First-principles data

1. InNbRuS5 (R3m): r2SCAN+rVV10 (remark: the magnetic order is undecided) site magnetic moment (max.) 0.39 μB, volume magnetization μ0M 0.00 T, abs(P(EF)) 0.00 %, FM stabilisation energy against the most favourable competing order 0.0 meV per magnetic atom
2. Bi2Ni2S5 (P42/m): r2SCAN+rVV10 V/N 20.9 A^3/atom